According to HISS, Si dangling bond with two Si and one O back bonds near the Si(001)/SiO₂ interface (1.2 Å into the Si from interface 1, total charge 0, reaction: Si• + H2S → Si-SH + H) (remark: one path at one site in one model; the bonds that change differ from those named; the released atom ends up bonded, not free; not checked against measurements) has a relative energy of the transition state (zero: separated neutral dangling bond and H₂S gas molecule) of 0.65 eV and an energy of the reaction-path end point relative to the neutral dangling bond and H₂S at infinite separation of -0.65 eV.